First-principles data

Compound  Symmetry  Case  Method  Result
Sr3Cu2Ge3  Cmcm  -  DFT-r2SCAN  phonon-limited resistivity along the most conductive direction at room temperature 42.15 micro-ohm cm
La3Ta2N6  I4/mmm  -  DFT-r2SCAN  phonon-limited resistivity along the most conductive direction at room temperature 34.20 micro-ohm cm
W2AlSi3  P4mm  -  DFT-PBEsol  phonon-limited resistivity along the most conductive direction at room temperature 17.41 micro-ohm cm; ratio of the largest to the smallest principal resistivity 3.30; phonon-limited electrical resistivity at 77 K from the Ziman formula 2.51 micro-ohm cm; phonon-limited (1/ρ)(dρ/dT) at room temperature 0.399 % per K; Drude scattering time τ at room temperature 17.9 fs; plasma frequency (PBEsol) 3.47 eV
rock-salt titanium carbide  -  -  DFT-r2SCAN  phonon-limited resistivity along the most conductive direction at room temperature 11.70 micro-ohm cm
VFe  Fd-3m  -  DFT-PBEsol  phonon-limited resistivity along the most conductive direction at room temperature 16.89 micro-ohm cm; mean current spin polarization ⟨P⟩ (e-ph scattering only) -37 %; magnitude of the average transport spin polarization (electron–phonon scattering only) 37 %; maximum spin polarization of the phonon-limited current over all directions 37 %
epsilon-titanium monoxide  -  -  DFT-PBEsol  phonon-limited resistivity along the most conductive direction at room temperature 23.40 micro-ohm cm; ratio of the largest to the smallest principal resistivity 1.01; phonon-limited electrical resistivity at 77 K from the Ziman formula 1.47 micro-ohm cm; phonon-limited (1/ρ)(dρ/dT) at room temperature 0.459 % per K; Drude scattering time τ at room temperature 49.1 fs; plasma frequency (PBEsol) 2.06 eV
Zr4AlN2  Cmcm  -  DFT-r2SCAN  phonon-limited resistivity along the most conductive direction at room temperature 26.40 micro-ohm cm; ratio of the largest to the smallest principal resistivity 2.08; phonon-limited resistivity at 77 K from the Ziman formula (r2SCAN) 3.95 micro-ohm cm; temperature coefficient of resistivity (TCR) due to electron-phonon scattering at room temperature, calculated with r2SCAN 0.406 % per K; r2SCAN Drude scattering time τ at room temperature 11.1 fs; plasma energy ħω_p (r2SCAN) 3.41 eV
MoB2 (molybdenum diboride)  P63/mmc  spin-orbit: if heavy  DFT-r2SCAN  phonon-limited resistivity along the most conductive direction at room temperature 7.69 micro-ohm cm; ratio of the largest to the smallest principal resistivity 2.91; r2SCAN Ziman electron-phonon resistivity at 77 K, SOC-corrected where applicable 0.79 micro-ohm cm; d ln ρ_e-ph/dT at room temperature (r2SCAN, SOC-corrected where applicable) 0.504 % per K; r2SCAN Drude scattering time τ of electrons at room temperature, including any SOC correction 31.0 fs; unscreened free-carrier plasma energy (r2SCAN meta-GGA, any SOC correction included) 3.40 eV
Ti2NbBi  P4/mmm  -  DFT-PBEsol  phonon-limited resistivity along the most conductive direction at room temperature 21.32 micro-ohm cm; ratio of the largest to the smallest principal resistivity 1.66; phonon-limited electrical resistivity at 77 K from the Ziman formula 3.65 micro-ohm cm; phonon-limited (1/ρ)(dρ/dT) at room temperature 0.375 % per K; Drude scattering time τ at room temperature 11.3 fs; plasma frequency (PBEsol) 3.86 eV
Ta2N (ditantalum nitride)  P-3m1  -  DFT-r2SCAN  phonon-limited resistivity along the most conductive direction at room temperature 12.83 micro-ohm cm
HgPb4  R-3m  -  DFT-PBEsol  phonon-limited resistivity along the most conductive direction at room temperature 20.99 micro-ohm cm; ratio of the largest to the smallest principal resistivity 1.07; phonon-limited electrical resistivity at 77 K from the Ziman formula 5.24 micro-ohm cm; phonon-limited (1/ρ)(dρ/dT) at room temperature 0.336 % per K; Drude scattering time τ at room temperature 3.4 fs; plasma frequency (PBEsol) 8.14 eV
ThSbTe  P4/nmm  -  DFT-r2SCAN  phonon-limited resistivity along the most conductive direction at room temperature 19.87 micro-ohm cm
Nb2B3  Cmcm  -  DFT-r2SCAN  phonon-limited resistivity along the most conductive direction at room temperature 8.97 micro-ohm cm
BaIn2  Imma  -  DFT-PBEsol  phonon-limited resistivity along the most conductive direction at room temperature 24.80 micro-ohm cm; ratio of the largest to the smallest principal resistivity 2.19; phonon-limited electrical resistivity at 77 K from the Ziman formula 7.86 micro-ohm cm; phonon-limited (1/ρ)(dρ/dT) at room temperature 0.343 % per K; Drude scattering time τ at room temperature 21.8 fs; plasma frequency (PBEsol) 2.47 eV
LaPd5  P6/mmm  -  DFT-r2SCAN  phonon-limited resistivity along the most conductive direction at room temperature 41.55 micro-ohm cm
ZrGe2  Cmcm  -  DFT-r2SCAN  phonon-limited resistivity along the most conductive direction at room temperature 19.96 micro-ohm cm
Ni6Zn5Al  P2/m  -  DFT-PBEsol  phonon-limited resistivity along the most conductive direction at room temperature 2.93 micro-ohm cm; ratio of the largest to the smallest principal resistivity 2.03; phonon-limited electrical resistivity at 77 K from the Ziman formula 0.64 micro-ohm cm; phonon-limited (1/ρ)(dρ/dT) at room temperature 0.367 % per K; Drude scattering time τ at room temperature 29.4 fs; plasma frequency (PBEsol) 6.16 eV
Ti2GeC MAX phase  -  -  DFT-r2SCAN  phonon-limited resistivity along the most conductive direction at room temperature 16.76 micro-ohm cm
La4GeSe3  I4/mmm  -  DFT-r2SCAN  phonon-limited resistivity along the most conductive direction at room temperature 23.88 micro-ohm cm
Fe3Co4Ga  R-3m  -  DFT-PBEsol  phonon-limited resistivity along the most conductive direction at room temperature 3.78 micro-ohm cm; mean current spin polarization ⟨P⟩ (e-ph scattering only) 96 %; magnitude of the average transport spin polarization (electron–phonon scattering only) 96 %; maximum spin polarization of the phonon-limited current over all directions 98 %
C15 CaPd2  -  -  DFT-PBEsol  phonon-limited resistivity along the most conductive direction at room temperature 17.84 micro-ohm cm; ratio of the largest to the smallest principal resistivity 1.00; phonon-limited electrical resistivity at 77 K from the Ziman formula 3.49 micro-ohm cm; phonon-limited (1/ρ)(dρ/dT) at room temperature 0.348 % per K; Drude scattering time τ at room temperature 16.6 fs; plasma frequency (PBEsol) 4.07 eV
Ta4N5  I4/m  -  DFT-PBEsol  phonon-limited resistivity along the most conductive direction at room temperature 18.15 micro-ohm cm; ratio of the largest to the smallest principal resistivity 3.74; phonon-limited electrical resistivity at 77 K from the Ziman formula 5.44 micro-ohm cm; phonon-limited (1/ρ)(dρ/dT) at room temperature 0.390 % per K; Drude scattering time τ at room temperature 4.6 fs; plasma frequency (PBEsol) 5.45 eV
Mg2Ga5  I4/mmm  -  DFT-r2SCAN  phonon-limited resistivity along the most conductive direction at room temperature 13.74 micro-ohm cm
Ti3B4  Immm  -  DFT-r2SCAN  phonon-limited resistivity along the most conductive direction at room temperature 8.40 micro-ohm cm
Sc2AsS  R-3m  -  DFT-r2SCAN  phonon-limited resistivity along the most conductive direction at room temperature 17.14 micro-ohm cm
Zr2N  P42/mnm  -  DFT-PBEsol  phonon-limited resistivity along the most conductive direction at room temperature 14.03 micro-ohm cm; ratio of the largest to the smallest principal resistivity 2.28; phonon-limited electrical resistivity at 77 K from the Ziman formula 2.25 micro-ohm cm; phonon-limited (1/ρ)(dρ/dT) at room temperature 0.420 % per K; Drude scattering time τ at room temperature 13.4 fs; plasma frequency (PBEsol) 4.04 eV
TlCr2Te4  C2/m  -  DFT-PBEsol  phonon-limited resistivity along the most conductive direction at room temperature 59.36 micro-ohm cm; mean current spin polarization ⟨P⟩ (e-ph scattering only) -44 %; magnitude of the average transport spin polarization (electron–phonon scattering only) 44 %; maximum spin polarization of the phonon-limited current over all directions 61 %
Ca4SiAs  P4/mmm  -  DFT-r2SCAN  phonon-limited resistivity along the most conductive direction at room temperature 50.99 micro-ohm cm
La2Rh4In3  Cmce  -  DFT-r2SCAN  phonon-limited resistivity along the most conductive direction at room temperature 71.26 micro-ohm cm
Ru7B3  P63mc  -  DFT-r2SCAN  phonon-limited resistivity along the most conductive direction at room temperature 107.11 micro-ohm cm
NiZn3  I4/mmm  -  DFT-PBEsol  phonon-limited resistivity along the most conductive direction at room temperature 7.51 micro-ohm cm; ratio of the largest to the smallest principal resistivity 1.62; phonon-limited electrical resistivity at 77 K from the Ziman formula 1.57 micro-ohm cm; phonon-limited (1/ρ)(dρ/dT) at room temperature 0.352 % per K; Drude scattering time τ at room temperature 14.0 fs; plasma frequency (PBEsol) 6.37 eV
Sc5GeS5  C2/m  -  DFT-PBEsol  phonon-limited resistivity along the most conductive direction at room temperature 22.11 micro-ohm cm; ratio of the largest to the smallest principal resistivity 1.26; phonon-limited electrical resistivity at 77 K from the Ziman formula 2.29 micro-ohm cm; phonon-limited (1/ρ)(dρ/dT) at room temperature 0.400 % per K; Drude scattering time τ at room temperature 21.8 fs; plasma frequency (PBEsol) 3.01 eV